Calculated properties

Compound & Space group & Case & Functional & Remark & Result \\
\hline
elementary step CH3NCH2* → CH2NCH2* + H* on the Si-terminated (011) surface of PtSi (axes b < a < c) & - & - & r²SCAN+rVV10//rev-vdW-DF2 & the same calculation in rev-vdW-DF2 missed its lab check; the barrier may be too low, as DFT didn't follow the whole path & transition-state energy relative to the adsorbed reactant 1.26 eV; transition-state energy referenced to the vapor-phase reactant -1.03 eV \\
amorphous In-Zn-O with In:Zn = 2:1 & - & In atom (with a share of the trapped electrons; neighbours O at 2.09, 2.11 and 2.18 Å; nearest metal In at 3.06 Å; 2.81 Å from the defect) at interstitial H (charge -1; as a hydroxyl; nearest metals Zn at 2.5 Å, Zn at 2.6 Å, In at 2.6 Å, In at 2.6 Å and In at 2.8 Å) & HSE06 on r²SCAN geometries & such values missed their lab check, which had only other elements; a learned potential made the glass; it may ionize in a larger cell; metals trap two of the electrons, and in HSE06 such forms are almost never as stable as charge +1; includes a lasting rearrangement of the glass & ¹¹⁵In C_Q 176 MHz; EFG asymmetry parameter η 0.62 \\
gas-phase reaction AlCl2F → AlClF + Cl & - & - & a collision-limit estimate on CCSD(T)//PBE0-D3(BJ) with Lindemann falloff & not checked against measurements & upper bound on the rate constant as log10(k/s⁻¹), 300 °C, 100 Pa N2 -30.0 \\
Al(CH3CH(CH2)CH3)2* + TiF4* → Al(CH3CH(CH2)CH3)2F* + TiF3* on the Al-terminated γ-TiAl(110) surface & - & - & RPBE//rev-vdW-DF2 & this method puts whole depositions too far uphill; may include the slab's own magnetism & reaction energy with each species adsorbed separately 0.38 eV \\
bare W(110) slab & - & reaction HfCp2Cl2 → Hf(C5H5)2Cl* + Cl* (HfCp2Cl2 = dichlorobis(cyclopentadienyl)hafnium) at a full inhibitor layer of aniline (bound by aniline → C6H6N* + ½ H2; 2.0 per nm²), less one molecule per cell,, 10 Pa gas pressure, 1.48 nm² cell & transition-state theory on r²SCAN+rVV10 & not checked against measurements; with estimated vibrations & Arrhenius activation energy of the surface reaction starting from the adsorbed state at 250 °C 0.29 eV; lg(A/s⁻¹) for the forward reaction of the adsorbed reactant, T = 250 °C 13.1; lg(k/s⁻¹) for the reaction starting from the adsorbed state, 250 °C 10.3; decadic logarithm of the reverse reaction rate constant, k in s⁻¹, at 250 °C 7.4; lg(rf / s⁻¹) per site, reverse reaction excluded, T = 250 °C 4.1 \\
Ir(111)-(2×2) with 0.25 ML of O in fcc sites & - & surface Ir atom (bonded to 9 Ir, and to O of the adsorbate; 1.2 Å below the adsorbate-free surface's top heavy atom) beside intact adsorbed acetic acid, at a coverage of 0.98/nm² & r²SCAN+rVV10 & at best metastable, as a reacted form is lower & shortest Ir–Ir bond length 2.71 Å; longest Ir-Ir bond distance 2.74 Å; r(Ir_surf–O_ads) 2.12 Å \\
pristine (100) facet of HfN & - & recoil ejection of N from the surface, outward normal impulse on an outermost nitrogen atom bound to the surface via 5 hafnium neighbors, 0.82 nm² simulation cell at 0 K & r²SCAN molecular dynamics & not checked against measurements & outward E_kin of N after escape (estimate for 9.171 eV recoil) 0.22 eV; outward E_kin of N after escape (estimate for 12.2 eV recoil) 3.44 eV \\
Si2Ta & P6222 & 0.2 at.% Ta-rich & r²SCAN + transition-state theory with r²SCAN vibrations & this method missed its lab check on diffusion in compounds; a lower path may exist & local Arrhenius slope −kB ∂ln D/∂(1/T) at 300 °C for net-transport, non-tracer D of Si within the basal plane 1.51 eV; common logarithm of the basal-plane net-transport diffusivity (not the tracer value) of silicon in cm²/s at 100 °C -23.3; common logarithm of the basal-plane net-transport diffusivity (not the tracer value) of silicon in cm²/s at 300 °C -16.2; common logarithm of the basal-plane net-transport diffusivity (not the tracer value) of silicon in cm²/s at 400 °C -14.2; frequency factor D0 for net silicon transport perpendicular to the c axis (not tracer diffusion) 0.001 cm²/s; basal-plane activation volume ΔV* of the net-transport diffusion coefficient of Si (not the tracer coefficient) 0.74 atomic volumes \\